Computed values

Crystal & Symmetry & Theory & Mean electron effective mass [electron masses] \\
\hline
La3O4Cl & P4/mmm, #123 & DFT (PBEsol) & 0.59 \\
YAsV2O8 & I-4m2, #119 & r²SCAN+D3(BJ)-ATM & 1.54 \\
Li3GaP2O8 & C2/m, #12 & r2SCAN meta-GGA & 0.60 \\
AgIrS2 & R3m & MVS & 0.30 \\
SrZn2O3 & Immm, #71 & r2SCAN meta-GGA & 0.30 \\
RbZnAs & P-6m2, #187 & TASK & 0.11 \\
AsSeI & P21/m & rVV10 & 0.18 \\
Sc2MgO4 & R3m & r2SCAN meta-GGA & 0.81 \\